Relaxed structures from a DFT study of Si substituting for Hf at the (011) twin boundary in monoclinic HfO2

They can include metastable forms and reference structures, such as a clean host or a free molecule. Learned potentials proposed many of the starting structures, and made any amorphous part.

A periodic cell (108 Hf and 216 O atoms), relaxed in r2SCAN:
324
Lattice="9.3556 -7.3571 0 5.9847 7.3571 0 -0.0218 0.1695 32.8333" pbc="T T T"
O 5.901 -1.505 0.402
O 11.014 -1.505 0.402
O 6.772 5.852 0.402
O 3.165 -2.442 0.743
O 8.279 -2.442 0.743
O 2.983 1.4 0.72
O 8.096 1.4 0.72
O 13.21 1.4 0.72
O 4.036 4.915 0.743
Hf 8.969 -4.55 0.764
Hf 4.726 2.807 0.764
Hf 9.84 2.807 0.764
Hf 4.278 -0.415 0.947
Hf 9.391 -0.415 0.947
Hf 14.505 -0.415 0.947
O 5.587 -3.972 1.605
O 10.701 -3.972 1.605
O 6.459 3.386 1.605
O 9.505 -6.279 1.982
O 5.263 1.079 1.982
O 10.376 1.079 1.982
Hf 6.733 -2.333 2.256
Hf 11.847 -2.333 2.256
Hf 7.605 5.024 2.256
O 2.659 -0.408 2.493
O 7.772 -0.408 2.493
O 12.886 -0.408 2.492
Hf 2.016 1.625 2.644
Hf 7.129 1.625 2.644
Hf 12.243 1.625 2.644
O 7.869 -4.192 2.657
O 3.627 3.165 2.657
O 8.741 3.165 2.657
O 4.957 -1.449 2.763
O 10.071 -1.448 2.763
O 5.828 5.909 2.763
O 10.297 -4.97 4.207
O 6.055 2.387 4.207
O 11.169 2.387 4.207
O 7.367 -2.275 4.286
O 12.48 -2.275 4.286
O 8.238 5.082 4.286
Hf 3.855 -0.782 4.352
Hf 8.968 -0.782 4.352
Hf 14.082 -0.782 4.352
O 3.188 1.255 4.444
O 8.302 1.255 4.444
O 13.415 1.255 4.444
Hf 8.508 -4.142 4.713
Hf 4.266 3.215 4.713
Hf 9.379 3.215 4.713
O 4.539 -2.548 5.326
O 9.653 -2.548 5.326
O 0.483 -0.192 5.261
O 5.596 -0.192 5.261
O 10.709 -0.192 5.261
O 5.411 4.809 5.326
Hf 1.619 1.38 5.956
Hf 6.733 1.38 5.956
Hf 11.846 1.38 5.956
O 6.942 -4.036 6.206
Hf 6.305 -1.991 6.221
Hf 11.419 -1.991 6.221
O 2.7 3.321 6.206
O 7.814 3.321 6.206
Hf 7.176 5.366 6.221
O 2.759 -0.507 6.33
O 7.872 -0.507 6.33
O 12.986 -0.507 6.33
O 9.214 -5.09 6.515
O 4.971 2.267 6.515
O 10.085 2.267 6.515
O 5.166 -1.351 7.796
O 10.279 -1.351 7.796
O 6.037 6.006 7.796
O 2.266 1.422 7.982
O 7.379 1.422 7.982
O 12.492 1.422 7.982
Hf 8.075 -4.45 8.091
O 7.437 -2.405 8.106
O 12.551 -2.405 8.106
Hf 3.833 2.907 8.091
Hf 8.946 2.907 8.091
O 8.309 4.952 8.106
Hf 3.405 -0.465 8.356
Hf 8.518 -0.465 8.356
Hf 13.632 -0.465 8.356
O 8.784 -6.25 9.05
O 9.841 -3.894 8.986
O 5.599 3.463 8.986
O 10.712 3.463 8.986
O 4.542 1.107 9.05
O 9.655 1.107 9.05
Hf 5.872 -2.299 9.598
Hf 10.985 -2.299 9.598
Hf 6.743 5.058 9.599
O 1.836 -0.34 9.868
O 6.949 -0.34 9.868
O 12.062 -0.34 9.868
Hf 10.525 -5.66 9.96
O 7.013 -4.167 10.026
Hf 6.283 1.697 9.96
Hf 11.396 1.697 9.96
O 2.771 3.191 10.026
O 7.885 3.191 10.026
O 4.082 -1.472 10.105
O 9.196 -1.472 10.105
O 4.954 5.885 10.105
O 9.423 -4.993 11.549
O 5.18 2.364 11.549
O 10.294 2.364 11.549
O 6.51 -2.25 11.655
O 11.624 -2.25 11.655
Hf 3.009 -0.709 11.668
Hf 8.122 -0.709 11.668
Hf 13.235 -0.709 11.668
O 7.382 5.107 11.655
O 2.366 1.324 11.819
O 7.479 1.324 11.819
O 12.592 1.324 11.819
Hf 7.647 -4.108 12.056
Hf 3.405 3.249 12.056
Hf 8.518 3.249 12.056
O 4.875 -0.163 12.33
O 9.988 -0.163 12.33
O 15.101 -0.163 12.33
O 3.679 -2.47 12.706
O 8.793 -2.47 12.706
O 4.551 4.887 12.706
Hf 10.103 -6.026 13.365
Hf 5.86 1.331 13.365
Hf 10.974 1.331 13.365
Hf 5.411 -1.891 13.549
Hf 10.524 -1.891 13.549
Hf 6.282 5.467 13.549
O 6.102 -3.999 13.569
O 11.215 -4 13.569
O 2.042 -0.484 13.592
O 7.156 -0.484 13.592
O 12.269 -0.484 13.592
O 6.973 3.358 13.569
O 8.479 -4.937 13.909
O 4.237 2.42 13.909
O 9.351 2.42 13.909
O 4.784 -0.16 14.796
O 9.898 -0.16 14.796
O 15.011 -0.159 14.796
Hf 7.353 -4.155 15.346
Hf 3.11 3.202 15.346
Hf 8.224 3.202 15.346
O 6.549 -2.235 15.353
O 11.662 -2.236 15.353
Hf 2.909 -0.595 15.416
Hf 8.022 -0.595 15.416
Hf 13.135 -0.595 15.416
O 1.901 1.405 15.444
O 7.014 1.405 15.444
O 12.127 1.405 15.444
O 7.42 5.122 15.353
O 3.93 -2.461 15.576
O 9.043 -2.461 15.576
O 4.801 4.897 15.575
O 8.492 -4.967 16.822
O 4.25 2.39 16.822
O 9.363 2.39 16.822
Hf 5.321 -2.091 17.099
Hf 10.434 -2.091 17.099
Hf 6.192 5.267 17.099
O 6.098 -4.057 17.235
O 11.211 -4.057 17.235
O 1.745 -0.581 17.18
O 6.858 -0.581 17.18
O 11.972 -0.581 17.18
O 6.969 3.301 17.235
Hf 10.122 -6.035 17.338
Hf 5.88 1.322 17.338
Hf 10.993 1.322 17.338
O 4.367 -0.261 17.553
O 9.481 -0.261 17.554
O 14.594 -0.261 17.554
O 3.749 -2.644 18.331
O 8.862 -2.644 18.331
O 4.62 4.713 18.331
Hf 7.645 -4.211 18.689
Hf 3.403 3.146 18.689
Hf 8.517 3.146 18.689
O 2.292 1.252 18.896
O 7.405 1.252 18.896
O 12.518 1.252 18.896
Hf 2.919 -0.8 19.001
Hf 8.033 -0.8 19.001
Hf 13.146 -0.8 19.001
O 6.476 -2.244 19.106
O 11.589 -2.244 19.106
O 7.347 5.113 19.107
O 9.275 -5.378 19.201
O 5.033 1.979 19.201
O 10.147 1.979 19.201
O 4.218 -1.142 20.527
O 9.332 -1.142 20.527
O 5.09 6.215 20.527
O 6.972 -4.211 20.702
O 2.73 3.147 20.702
O 7.843 3.147 20.702
Hf 10.513 -5.666 20.789
Hf 6.271 1.692 20.789
Hf 11.385 1.691 20.789
O 1.834 -0.324 20.894
O 6.947 -0.324 20.894
O 12.061 -0.324 20.894
Hf 5.832 -2.282 21.112
Hf 10.946 -2.282 21.112
Hf 6.704 5.075 21.112
O 9.705 -3.831 21.512
O 5.462 3.526 21.512
O 10.576 3.526 21.512
O 8.874 -6.205 21.914
O 4.632 1.153 21.914
O 9.745 1.153 21.914
Hf 3.401 -0.394 22.352
Hf 8.515 -0.394 22.352
Hf 13.628 -0.394 22.352
O 7.406 -2.354 22.571
O 12.519 -2.354 22.571
O 8.277 5.004 22.571
Hf 8.073 -4.38 22.657
Hf 3.83 2.977 22.657
Hf 8.944 2.977 22.657
O 2.269 1.519 22.766
O 7.382 1.519 22.765
O 12.496 1.519 22.765
O 5.039 -1.498 22.935
O 10.153 -1.498 22.935
O 5.91 5.859 22.935
O 9.32 -4.773 24.21
O 5.077 2.584 24.21
O 10.191 2.584 24.21
O 2.734 -0.433 24.378
O 7.847 -0.433 24.378
O 12.961 -0.433 24.378
Hf 6.286 -1.891 24.487
Hf 11.399 -1.891 24.487
Hf 7.157 5.466 24.487
O 6.953 -3.917 24.573
O 2.711 3.44 24.573
O 7.824 3.44 24.573
Hf 1.602 1.48 24.792
Hf 6.715 1.48 24.792
Hf 11.829 1.48 24.792
O 0.372 -0.066 25.231
O 5.485 -0.066 25.231
O 10.598 -0.066 25.231
O 4.654 -2.44 25.632
O 9.767 -2.44 25.632
O 5.525 4.917 25.632
Hf 8.526 -3.989 26.033
Hf 4.284 3.368 26.033
Hf 9.397 3.368 26.033
O 3.169 1.41 26.25
O 8.283 1.41 26.25
O 13.396 1.41 26.25
O 7.386 -2.06 26.442
O 12.5 -2.06 26.442
Hf 3.845 -0.605 26.355
Hf 8.959 -0.605 26.355
Hf 14.072 -0.605 26.355
O 8.258 5.297 26.442
O 10.14 -5.128 26.617
O 5.898 2.229 26.617
O 11.012 2.229 26.617
O 5.083 -0.893 27.943
O 10.196 -0.893 27.943
O 5.954 6.464 27.943
O 7.883 -4.027 28.038
O 3.64 3.33 28.038
O 8.754 3.33 28.038
Hf 2.084 1.886 28.143
Hf 7.197 1.886 28.143
Hf 12.31 1.886 28.143
O 2.711 -0.166 28.248
O 7.825 -0.166 28.248
O 12.938 -0.166 28.248
Hf 6.713 -2.059 28.456
Hf 11.827 -2.059 28.456
Hf 7.585 5.298 28.456
O 5.496 -3.627 28.812
O 10.609 -3.627 28.812
O 6.367 3.731 28.812
O 9.989 -6.01 29.588
O 5.747 1.348 29.589
O 10.86 1.347 29.589
Hf 4.237 -0.235 29.806
Hf 9.35 -0.235 29.806
Hf 14.463 -0.235 29.806
O 3.147 -2.215 29.91
O 8.261 -2.215 29.91
O 13.374 -2.215 29.91
O 7.499 -5.69 29.965
Hf 9.039 -4.18 30.046
O 3.256 1.667 29.965
O 8.37 1.667 29.965
Hf 4.796 3.177 30.046
Hf 9.91 3.177 30.046
O 5.867 -1.303 30.323
O 10.98 -1.303 30.323
O 6.738 6.054 30.323
O 5.319 -3.81 31.566
O 10.433 -3.81 31.566
O 6.19 3.547 31.566
O 3.104 -0.319 31.702
O 8.217 -0.319 31.702
O 13.331 -0.319 31.702
Hf 2.095 1.681 31.73
Hf 7.209 1.681 31.73
Hf 12.322 1.681 31.73
O 7.813 -4.036 31.793
Hf 7.006 -2.116 31.798
Hf 12.12 -2.116 31.798
O 3.571 3.321 31.793
O 8.684 3.322 31.793
Hf 7.878 5.241 31.798
O 9.575 -6.11 32.349
O 5.333 1.247 32.349
O 10.447 1.247 32.349

A slab (107 Hf, 216 O and 1 Si atoms), relaxed in r2SCAN:
324
Lattice="9.3556 -7.3571 0 5.9847 7.3571 0 0 0 45.45" pbc="T T F"
O 8.593 -2.95 6.521
O 9.539 4.49 6.528
O 3.98 3.863 6.971
O 12.943 0.716 7.295
O 7.96 0.799 7.264
Hf 7.788 -4.627 7.351
O 2.843 0.998 7.438
Hf 8.746 2.755 7.383
Hf 13.029 -1.379 7.617
Hf 2.971 -1.305 7.568
Hf 8.059 -1.337 7.56
O 9.482 -5.428 7.74
O 11.293 -2.145 7.737
Si 3.769 2.425 7.685
O 6.533 -2.627 7.786
O 5.252 1.757 7.819
O 10.489 2.068 7.782
O 7.454 4.722 7.76
O 5.058 5.684 9.043
O 4.198 -1.653 9.052
O 9.195 -1.7 9.134
O 2.939 2.811 9.149
Hf 1.276 1.37 9.23
O 7.122 -4.61 9.271
Hf 6.383 1.309 9.346
Hf 11.492 1.327 9.325
O 7.995 2.749 9.271
O 1.875 -0.654 9.382
O 6.963 -0.668 9.436
O 12.164 -0.654 9.492
Hf 5.918 -2.663 9.697
Hf 10.985 -2.6 9.653
Hf 6.769 4.7 9.667
O 9.921 -4.232 10.182
O 5.641 3.125 10.206
O 8.96 -6.576 10.344
O 9.794 0.77 10.335
O 10.769 3.122 10.254
O 4.692 0.777 10.391
Hf 8.555 -0.757 10.913
Hf 3.451 -0.749 10.887
Hf 13.731 -0.746 10.901
O 12.598 -2.739 11.131
O 8.374 4.628 11.121
Hf 8.199 -4.772 11.213
O 7.493 -2.739 11.151
Hf 3.926 2.606 11.223
Hf 9.044 2.595 11.23
O 7.483 1.127 11.341
O 12.617 1.141 11.334
O 2.37 1.15 11.297
O 5.141 -1.769 11.483
O 10.257 -1.767 11.471
O 6.037 5.568 11.476
O 9.385 -5.229 12.775
O 5.135 2.139 12.777
O 10.244 2.107 12.784
O 2.826 -0.804 12.917
O 7.933 -0.819 12.942
O 13.063 -0.815 12.926
Hf 6.366 -2.279 13.04
Hf 11.492 -2.271 13.022
Hf 7.252 5.085 13.038
O 7.039 -4.309 13.133
O 2.792 3.05 13.128
O 7.911 3.054 13.124
Hf 1.705 1.091 13.34
Hf 6.803 1.087 13.361
Hf 11.934 1.087 13.35
O 5.595 -0.465 13.839
O 10.718 -0.468 13.831
O 6.473 6.895 13.828
O 4.714 -2.839 14.138
O 9.833 -2.835 14.128
O 5.596 4.523 14.138
Hf 8.611 -4.387 14.589
Hf 4.365 2.974 14.589
Hf 9.482 2.962 14.592
O 3.266 1.012 14.813
O 8.375 1.012 14.816
O 13.495 1.011 14.817
Hf 3.931 -1.003 14.913
Hf 9.05 -1.006 14.906
Hf 14.163 -1.004 14.907
O 7.47 -2.462 14.999
O 12.585 -2.46 14.992
O 8.34 4.9 14.995
O 10.25 -5.496 15.165
O 6.001 1.865 15.174
O 11.119 1.86 15.173
O 5.157 -1.323 16.502
O 10.272 -1.323 16.5
O 6.03 6.036 16.501
O 7.978 -4.424 16.597
O 3.733 2.935 16.596
O 8.846 2.934 16.596
Hf 2.172 1.488 16.698
Hf 7.287 1.486 16.704
Hf 12.402 1.487 16.702
O 2.796 -0.567 16.805
O 7.91 -0.567 16.805
O 13.023 -0.568 16.805
Hf 6.807 -2.462 17.013
Hf 11.92 -2.462 17.011
Hf 7.677 4.895 17.013
O 5.596 -4.03 17.39
O 10.708 -4.03 17.386
O 6.467 3.327 17.39
O 10.065 -6.414 18.125
O 5.823 0.943 18.127
O 10.937 0.943 18.127
Hf 4.324 -0.64 18.364
Hf 9.438 -0.64 18.363
Hf 14.551 -0.64 18.363
O 8.352 -2.618 18.472
O 3.34 1.264 18.524
O 8.454 1.265 18.524
O 13.568 1.264 18.525
O 4.11 4.739 18.471
O 9.223 4.739 18.471
Hf 9.128 -4.584 18.605
Hf 4.885 2.773 18.606
Hf 10 2.773 18.606
O 5.959 -1.7 18.883
O 11.073 -1.701 18.881
O 6.83 5.657 18.882
O 5.401 -4.214 20.137
O 10.515 -4.214 20.135
O 6.272 3.143 20.136
O 7.898 -4.437 20.35
O 3.194 -0.721 20.261
O 8.308 -0.721 20.261
O 13.421 -0.721 20.261
Hf 2.189 1.278 20.291
Hf 7.302 1.277 20.291
Hf 12.416 1.277 20.291
Hf 7.097 -2.516 20.357
Hf 12.21 -2.517 20.356
O 3.656 2.92 20.35
O 8.769 2.92 20.35
Hf 7.968 4.84 20.357
O 9.665 -6.515 20.896
O 5.422 0.841 20.897
O 10.536 0.841 20.896
O 5.972 -1.736 21.796
O 11.085 -1.736 21.795
O 6.843 5.621 21.796
Hf 9.044 -4.781 22.149
O 8.35 -2.674 22.134
O 3.055 1.168 22.11
O 8.169 1.168 22.11
O 13.282 1.168 22.11
Hf 4.802 2.576 22.149
Hf 9.916 2.576 22.149
O 4.108 4.684 22.134
O 9.221 4.684 22.134
Hf 4.35 -0.647 22.338
Hf 9.463 -0.647 22.338
Hf 14.576 -0.647 22.338
O 5.658 -4.2 23
O 10.772 -4.2 22.999
O 6.53 3.157 23
O 9.581 -6.508 23.363
O 5.339 0.85 23.363
O 10.453 0.85 23.363
Hf 6.805 -2.565 23.648
Hf 11.918 -2.565 23.648
Hf 7.676 4.792 23.648
O 2.731 -0.639 23.885
O 7.844 -0.639 23.885
O 12.958 -0.639 23.885
O 7.941 -4.425 24.048
Hf 2.09 1.394 24.034
Hf 7.204 1.394 24.034
Hf 12.317 1.394 24.034
O 3.699 2.932 24.048
O 8.813 2.932 24.048
O 5.031 -1.672 24.157
O 10.145 -1.672 24.156
O 5.903 5.685 24.156
O 10.366 -5.213 25.594
O 6.124 2.144 25.595
O 11.237 2.144 25.595
O 7.436 -2.507 25.68
O 12.55 -2.507 25.68
Hf 3.923 -1.018 25.747
Hf 9.037 -1.019 25.747
Hf 14.15 -1.019 25.747
O 8.307 4.85 25.68
O 3.259 1.02 25.84
O 8.373 1.02 25.84
O 13.486 1.02 25.84
Hf 8.581 -4.373 26.105
Hf 4.339 2.984 26.105
Hf 9.452 2.984 26.105
O 4.618 -2.783 26.704
O 9.731 -2.783 26.704
O 0.545 -0.427 26.672
O 5.658 -0.427 26.673
O 10.772 -0.427 26.673
O 5.489 4.574 26.704
Hf 1.689 1.141 27.342
Hf 6.803 1.141 27.343
Hf 11.916 1.141 27.343
O 7.014 -4.271 27.601
Hf 6.374 -2.228 27.623
Hf 11.487 -2.228 27.623
O 2.772 3.087 27.601
O 7.886 3.087 27.601
Hf 7.245 5.129 27.623
O 2.825 -0.749 27.734
O 7.939 -0.749 27.734
O 13.052 -0.749 27.734
O 9.297 -5.301 27.901
O 5.055 2.056 27.901
O 10.169 2.056 27.901
O 5.212 -1.633 29.197
O 10.325 -1.633 29.197
O 6.083 5.724 29.197
O 2.331 1.178 29.372
O 7.444 1.178 29.372
O 12.558 1.178 29.372
Hf 8.147 -4.69 29.478
O 7.509 -2.649 29.519
O 12.622 -2.649 29.519
Hf 3.905 2.667 29.478
Hf 9.019 2.667 29.478
O 8.38 4.708 29.519
Hf 3.472 -0.712 29.775
Hf 8.586 -0.712 29.775
Hf 13.699 -0.712 29.775
O 8.878 -6.493 30.37
O 9.887 -4.124 30.403
O 4.635 0.864 30.37
O 9.749 0.864 30.37
O 5.644 3.233 30.403
O 10.758 3.233 30.403
Hf 5.934 -2.549 30.997
Hf 11.047 -2.549 30.997
Hf 6.805 4.808 30.997
O 1.895 -0.614 31.263
O 7.008 -0.614 31.263
O 12.122 -0.614 31.263
Hf 1.261 1.428 31.298
Hf 6.375 1.428 31.298
Hf 11.488 1.428 31.298
O 7.073 -4.44 31.418
O 2.831 2.917 31.419
O 7.944 2.917 31.418
O 4.201 -1.616 31.57
O 9.314 -1.616 31.57
O 5.072 5.741 31.57
O 9.436 -5.359 32.875
O 5.194 1.998 32.875
O 10.308 1.998 32.875
O 6.577 -2.522 33.04
O 11.69 -2.522 33.04
O 7.448 4.835 33.04
Hf 3.028 -1.04 33.159
Hf 8.142 -1.04 33.159
Hf 13.255 -1.04 33.159
O 2.394 1.008 33.18
O 7.507 1.008 33.18
O 12.621 1.008 33.18
Hf 7.718 -4.409 33.467
Hf 3.476 2.948 33.467
Hf 8.589 2.948 33.467
O 3.777 -2.842 34.033
O 8.89 -2.842 34.033
O 4.648 4.516 34.033
O 4.766 -0.476 34.078
O 9.879 -0.476 34.078
O 5.637 6.881 34.078
Hf 10.171 -6.271 34.632
Hf 5.929 1.086 34.632
Hf 11.042 1.086 34.632
O 6.132 -4.31 34.937
O 11.246 -4.31 34.937
O 7.003 3.047 34.937
Hf 5.532 -2.258 34.966
Hf 10.646 -2.258 34.966
Hf 6.403 5.099 34.966
O 1.959 -0.77 35.102
O 7.072 -0.77 35.102
O 12.186 -0.77 35.102
O 8.433 -5.332 35.271
O 4.191 2.025 35.271
O 9.304 2.025 35.271
O 4.334 -1.743 36.546
O 9.447 -1.743 36.546
O 5.205 5.614 36.546
O 1.421 1.143 36.681
O 6.534 1.143 36.681
O 11.648 1.143 36.681
Hf 7.238 -4.7 36.842
O 6.663 -2.684 36.85
O 11.776 -2.684 36.85
Hf 2.996 2.658 36.842
Hf 8.11 2.658 36.842
O 7.534 4.673 36.85
Hf 2.638 -0.849 37.335
Hf 7.751 -0.849 37.335
Hf 12.864 -0.849 37.335
O 8.926 -4.17 37.766
O 3.676 0.872 37.836
O 8.79 0.872 37.836
O 13.903 0.872 37.836
O 4.684 3.187 37.766
O 9.797 3.187 37.766
Hf 5.054 -2.566 38.3
Hf 10.167 -2.566 38.3
Hf 5.925 4.792 38.3
Hf 9.808 -5.986 38.365
Hf 5.565 1.371 38.365
Hf 10.679 1.371 38.365
O 0.948 -0.621 38.612
O 6.061 -0.621 38.612
O 11.174 -0.621 38.612
O 6.026 -4.476 38.767
O 11.139 -4.476 38.767
O 6.897 2.881 38.767
O 3.431 -1.722 38.946
O 8.545 -1.722 38.946
O 13.658 -1.722 38.946
